Within r2SCAN-D4//PBE0-D3(BJ), the gas-phase reaction Si(NCO)(NMe2)3 → Si(NMe2)3 + NCO (remark: not checked against measurements) is found to have a bond dissociation enthalpy at 298 K of 503.9 kJ/mol. an adatom of Au on free-standing monolayer WS2 (2H) under 4% biaxial tension was studied in HSE06 (remark: not checked against measurements), where its formation energy when neutral (from fcc Au) equals 2.51 eV. Within LAK with a full core hole on r2SCAN geometries, the mean spectrum of 8 random O atoms in amorphous In-Ga-Zn-O (In:Ga:Zn = 1:3:6) (non-defective cell, melt-quench realization 1, spectrum broadened by 1 eV, photon energies calibrated using the experimental ZnO peak) (remark: such values missed their lab check; a learned potential made the glass) is found to have an onset of the O K-edge absorption (where the cross-section reaches 0.25 Mb) of 531.95 eV, a centroid of the O K-edge absorption (over 528 to 548 eV) of 538.53 eV, a peak energy of the O K-edge absorption (1st of 2 peaks) of 535.0 eV and a peak energy of the O K-edge absorption (2nd of 2 peaks) of 537.1 eV. Within LDA, the polar Pca2₁ phase of Hf0.5Zr0.5O2 with 18.8 cat.% Bi and compensating vacancies on 4.69% of O sites (σ = 0, Hf13Zr13Bi6O61 SQS (one configuration), homogeneous P reversal through Pbcm, O anions traversing the metal planes) (remark: the same calculation in r2SCAN+rVV10 missed its lab check; real films switch at far lower fields) is found to have an intrinsic coercive field from the path's steepest slope (forward) of 18.2 MV/cm and an intrinsic coercive field from the path's steepest slope (backward) of 15.8 MV/cm. The etch step (*O)3Si(CH3) + HF(g) + H2O(g) → (*O)2SiF(CH3) + *OH + H2O(g) (HF breaking the Si-O back bond, with H2O as the proton's relay) on amorphous SiO2 with 4.1 Si-CH3 per nm² (at the Si that starts bonded to O at 1.61, O at 1.64, O at 1.66 and C at 1.84 Å, whose 1.66 Å bond breaks, 1.45 nm² cell) was studied in r2SCAN+rVV10 (remark: not checked against measurements; a better way to the gas may need less; may include the release of crowding strain; one patch of a glass that a learned potential made; one site of one small amorphous model), where its desorption energy of the gaseous product equals 0.69 eV. Within PBEsol, wurtzite Al0.67Sc0.33N with 33.3% Ga on the cation sublattice (zero stress, one Sc16Al16Ga16N48 special quasirandom structure (SQS)) is found to have a lattice constant a of 3.280 Å and a lattice constant c of 5.099 Å. Slip by 1/2[1-10] on the (001) plane in titanium disilicide (TiSi2) [Fddd] (slip between adjacent atomic layers 2.13 Å apart, cell setting with b < a < c) was studied in r2SCAN (remark: not checked against measurements), where its unstable stacking fault energy (relaxed only along the normal) equals 1458 mJ/m², its fraction of the slip at the energy's maximum (relaxed only along the normal) equals 0.25 and its greatest restoring stress (relaxed only along the normal) equals 19.42 GPa. amorphous GeSe with one added Cu atom (+1 charge state, Fermi level at the middle of the gap, averaged over supercells using the most stable site in each) was studied in r2SCAN (remark: not checked against measurements; a learned potential made the glass), where its solution energy (against bulk Cu) equals 0.04 eV and its solution energy (against a free Cu atom) equals -3.86 eV. A Hf atom (bonded to 5 O at 1.97 to 2.29 Å and 1 F at 2.10 Å; bonded to the added F; 3.0 Å into the monoclinic HfO2(010) from the electrode's outer plane) at interstitial F (2.6 Å into the monoclinic HfO2(010) from the electrode's outer plane) in a stack of metal-insulator-metal stack of monoclinic (010) HfO2 with (001) TiN electrodes and an additional oxygen dose of 3.7 × 10¹⁴ atoms/cm² was studied in LAK ΔSCF on r2SCAN geometries (remark: atoms' shifts narrowly missed their lab check; one small model of the interface; includes a wider rearrangement of the stack; the frozen core made Hf's shifts 21% too large in test molecules), where its core-level Hf 4f binding-energy shift (relative to the same atom without the defect) equals -0.22 eV. the reaction TiO(OH)(g) + e⁻ → TiO(g) + OH⁻(g) was studied in ωB97M-V//ωB97X-D3(BJ) (remark: not checked against measurements), where its thermochemical threshold energy at 0 K equals 2.98 eV. the gas-phase abstraction PtCl2(CO)2 + SiCl3 → PtCl(CO)2 + SiCl4 was studied in ωB97X-D3(BJ), where its Pt-Cl distance (reacting bond in the first reactant) equals 2.28 Å, its Pt-Cl Mayer bond order (reacting bond in the first reactant) equals 0.81 and its Hirshfeld charge on the Pt in the first reactant equals 0.33 e. Within DD-RSH-CAM, substitutional tantalum on the hafnium site in hafnium oxide (HfO2) [Pca21] (remark: a further charge may be stable; this method missed its lab check) is found to have a highest stable charge of 1 e and a lowest stable charge of -5 e. V_O defect in the interface region of a-Al2O3 on a-InGa3Zn2O8 (1.3 Å into the amorphous Al2O3 from interface 2, total charge 0, reaction: the O vacancy + H2 → 2 H on its cations) was studied in HISS (remark: one path at one site in one model; not checked against measurements), where its forward barrier equals 0.37 eV, its reverse barrier equals 1.99 eV and its reaction energy (final less initial state) equals -1.62 eV. Within r2SCAN, a Ga atom (bonded to 4 O; 2.38 Å from the defect) at an O vacancy (charge +2; the missing O was bonded to 2 In and 1 Ga; nearest metals Ga at 2.0 Å, Ga at 2.4 Å, In at 2.4 Å, In at 3.0 Å and Ga at 3.0 Å) in amorphous In-Ga-Zn-O (In:Ga:Zn = 1:3:2) (remark: not checked against measurements; a learned potential made the glass; includes a lasting rearrangement of the glass; without the cell's charged background, about 0.2 eV higher per unit of positive charge; with the core hole its sign may differ) is found to have an initial-state Ga 1s binding-energy shift (relative to its element's mean in the defect-free film) of -0.10 eV and an initial-state Ga 1s binding-energy shift (relative to the same atom without the defect) of -0.03 eV. An O atom (neighbours Ga at 1.78 Å (which has 4 O), Ga at 1.81 Å (4 O); 3.04 Å from the defect) at an O vacancy holding one H (charge -1; as H on metal; the missing O was bonded to 3 Ga; nearest metals Ga at 1.1 Å, Ga at 1.6 Å, Ga at 2.5 Å, Ga at 3.1 Å and Ga at 3.4 Å) in Ga2O3 (amorphous) was studied in r2SCAN (remark: not checked against measurements; a learned potential made the glass; metals trap two of the electrons, and in HSE06 such forms are almost never as stable as charge +1; without the cell's charged background, about 0.2 eV higher per unit of positive charge; with the core hole its sign may differ), where its initial-state O 1s binding-energy shift (relative to its element's mean in the defect-free film) equals -0.77 eV and its initial-state O 1s binding-energy shift (relative to the same atom without the defect) equals -0.80 eV. An In atom (bonded to 6 O at 2.10 to 2.24 Å) in amorphous InGaZnO4 cooled from the melt at 3 K/ps (defect-free, melt-quenched sample 4) was studied in r2SCAN with semicore states (remark: such values missed their lab check, which had only other elements; a learned potential made the glass; the sign means little, as η is near 1), where its quadrupole coupling C_Q of ¹¹⁵In equals -146 MHz. Interstitial rhodium in α-alumina (net magnetization 1 μB (q = 0), 0 μB (q = -1)) was studied in HSE06 (remark: one vibration describes it poorly; such values missed their lab check), where its Huang Rhys factor (charge 0, from the geometry of charge -1) equals 78, its effective phonon energy (charge 0, along the 0/-1 configuration coordinate) equals 21 meV, its Huang Rhys factor (charge -1, from the geometry of charge 0) equals 60, its effective phonon energy (charge -1, along the 0/-1 configuration coordinate) equals 26 meV and its emission width at 0 K (hole capture at charge -1) equals 0.56 eV. Within rev-vdW-DF2, solid Zr(C14H20OSi2)Br2 (C14H20OSi2 has SMILES C[Si](C)(O[Si](C)(C)[c-]1cccc1)[c-]1cccc1) (molecular solid, P21/c, 4 f.u. per primitive cell) is found to have a mean Zr-Br bond length of 2.617 Å, a mean Zr-C bond length of 2.520 Å, a shortest intermolecular O-H contact of 2.40 Å, a shortest intermolecular C-H contact of 2.68 Å and a shortest intermolecular Si-H contact of 3.15 Å. Within LAK on r2SCAN geometries, an O atom (bonded to 1 In and 3 Zn; 3.96 Å from the defect) at an O vacancy (charge 0; the missing O was bonded to 1 In and 3 Zn; nearest metals In at 1.7 Å, Zn at 1.8 Å, Zn at 1.9 Å, Zn at 2.3 Å and Zn at 3.4 Å) in indium zinc oxide (amorphous, 1 In per 3 Zn) (remark: such values missed their lab check; a learned potential made the glass) is found to have a quadrupole coupling C_Q of ¹⁷O of 1.43 MHz. Mo(acac)2(ad) + H(ad) → Mo(acac)(ad) + acacH(ad) on the (110) face of molybdenum (Hacac: acetylacetone (enol), acac: acetylacetonate) was studied in harmonic transition-state theory on RPBE//rev-vdW-DF2 (remark: a lower path, on which other bonds change too, may exist; only an estimate, as no saddle converged), where its log10 of the forward rate constant in s⁻¹ (200 °C, per site at unit coverages) equals -16.1, its log10 of the forward rate constant in s⁻¹ (300 °C, per site at unit coverages) equals -11.0, its log10 of the forward rate constant in s⁻¹ (400 °C, per site at unit coverages) equals -7.3 and its log10 of the backward rate constant in s⁻¹ (300 °C, per site at unit coverages) equals -1.6. Within CCSD(T)//ωB97X-D3(BJ), gaseous GeH2(CF3) (name: dihydrido(trifluoromethyl)germanium) (remark: not checked against measurements) is found to have a vertical ionization energy of 9.38 eV, an adiabatic ionization energy of 8.44 eV, a vertical electron affinity of 1.73 eV, an adiabatic electron affinity of 2.46 eV and an anion vertical detachment energy of 3.12 eV. Co_i diffusion in tetragonal rutile tin dioxide (path: the lowest for long-range travel along one line, charge +2) was studied in r2SCAN (remark: the supercell may bias an open shell's anisotropy; not checked against measurements), where its lowest principal value of the saddle's elastic dipole less the ground state's orientation average (positive if it expands the crystal) equals 1.8 eV, its middle principal value of the saddle's elastic dipole less the ground state's orientation average (positive if it expands the crystal) equals 1.8 eV and its highest principal value of the saddle's elastic dipole less the ground state's orientation average (positive if it expands the crystal) equals 2.9 eV. The Ge recoil in ordered Si0.5Ge0.5 [F-43m] (E_recoil = 24.8 eV, single run, T = 0 K, N = 144 atoms, CN = 4 (Si), PKA direction [0.75 0.4 1], 54° off the PKA→Si bond vector, impact parameter b = 1.3 Å to Ge 3.7 Å ahead) was studied in r2SCAN (remark: not checked against measurements), where its potential energy over the perfect crystal's (at the trajectory's highest frame) equals 18.88 eV. Within r2SCAN-D4//ωB97X-D3(BJ), the gas-phase dissociative electron attachment e⁻ + MoCl(NCMe)2 → Mo(NCMe)2⁻ + Cl (NCMe: acetonitrile) (remark: not checked against measurements) is found to have a thermochemical threshold energy at 0 K of 3.41 eV. Within optB88-vdW//r2SCAN+rVV10, Mo(CO)6 adsorbed on a full inhibitor layer of pivalic acid (bound by tBuCOOH + NH2* → C5H9O2* + NH3; 3.4 per nm²) on a-Si3N4 with 4.3 NH2/nm² and 4.3 NH/nm² (lateral cell area: 1.16 nm²) (remark: not checked against measurements; one patch of a glass that a learned potential made; the slab has a lower form) is found to have a molecular adsorption energy (negative if bound) of -0.50 eV. The reaction C2H3O2* + H2 → AcOH + H* at a full inhibitor layer of acetic acid (bound by AcOH + OH* → C2H3O2* + H2O; 4.1 per nm²) on a-TiO2 slab with 4.1 surface OH per nm² (1.46 nm² surface unit cell, gas-phase pressure of 10 Pa) was studied in transition-state theory on HSE06-D3(BJ)//r2SCAN+rVV10 (remark: r2SCAN+rVV10 missed its lab check on layers' densities and losses; a higher saddle may lie on the way; one patch of a glass that a learned potential made; the loss may only thin the layer), where its log10 of the net rate per site in s⁻¹, ignoring competing reactions (150 °C) equals -17.7, its log10 of the net rate per site in s⁻¹, ignoring competing reactions (250 °C) equals -12.8, its log10 of the net rate per site in s⁻¹, ignoring competing reactions (350 °C) equals -9.7 and its log10 of the net rate per site in s⁻¹, ignoring competing reactions (450 °C) equals -7.6. the gas-phase ligand exchange SiH2Cl2 + Al(N(CH3)2)3 → SiHCl2N(CH3)2 + AlH(N(CH3)2)2 was studied in transition-state theory with Eckart tunneling on ωB97M-V//ωB97X-D3(BJ) (remark: not checked against measurements; a lower saddle may exist; overstated, as the saddle lies below the reactants), where its log10 of the rate constant in cm³ molecule⁻¹ s⁻¹ (100 °C, high-pressure limit) equals -15.6, its log10 of the rate constant in cm³ molecule⁻¹ s⁻¹ (200 °C, high-pressure limit) equals -15.7, its log10 of the rate constant in cm³ molecule⁻¹ s⁻¹ (300 °C, high-pressure limit) equals -15.7 and its log10 of the rate constant in cm³ molecule⁻¹ s⁻¹ (400 °C, high-pressure limit) equals -15.7. an extra Li atom in porous organosilicate glass (SiCOH) with two methyl groups to three Si (charge state q = 0, lowest-energy site per supercell, averaged over supercells) was studied in r2SCAN (remark: not checked against measurements; the glass is a bond-switching model), where its solution energy (against bulk Li) equals 1.00 eV and its solution energy (against a free Li atom) equals -0.57 eV. Within PBEsol ΔSCF on r2SCAN+rVV10 geometries, a C atom (in C3H9Si; bonded to 3 H and Si; C-Si 1.89 Å; one of 2 alike) of reacted SiMe3Cl (split into C3H9Si (on Ta) and Cl (on Ta)) on bare cubic TaN(100), distorted (coverage 0.65 per nm²) (remark: its lab check passed, but had no case like this; the thin slab distorts; the surface is metastable, as it has a lower form; the slab is probably too thin, so it may be 0.4 eV off; other products may be lower) is found to have a core-level C 1s binding energy (from the Fermi level, calibrated to one measured line) of 284.04 eV. Within RPBE, Si at the coincidence interface of Cu(111) with Ta-terminated WC-type TaN(0001) (one solute atom per 0.66 nm², matched at 4:3 surface cells, rotated by 30°, TaN strained by -0.6% and -0.6%) (remark: not checked against measurements; an idealized interface, with no sites tried inside the TaN) is found to have a segregation energy from a substitutional site in bulk Cu (negative if bound) (most stable site) of -0.54 eV. Within r2SCAN+rVV10, wurtzite GaN with Zn on 12.5% of the cation sites and Hf on 12.5% of the cation sites (stress-free, one quasi-random Ga36Zn6Hf6N48 cell, single domain) (remark: this method missed its lab check) is found to have a piezoelectric constant d33 of 7.5 pm/V, a piezoelectric constant d31 of -3.2 pm/V, a piezoelectric constant d15 of -3.4 pm/V and a piezoelectric constant d33,f of a clamped film (along c) of 5.04 pm/V. Within r2SCAN+rVV10//rev-vdW-DF2, the reaction N(CH3)3* → CH3N(CH2)CH3* + H* on W(110) (remark: not checked against measurements) is found to have a reaction energy (each species adsorbed separately) of -1.06 eV.